Calculated properties

According to PBEsol, cubic Fe (space group Im-3m, #229) (in shear on (123) along [11-1], other stresses relaxed) has a shortest interatomic distance d(Fe–Fe) at the highest stress for pairs that were neighbours before straining of 2.39 Å and a longest Fe–Fe bond length at peak stress (bonds as defined in the unstrained crystal) of 3.06 Å.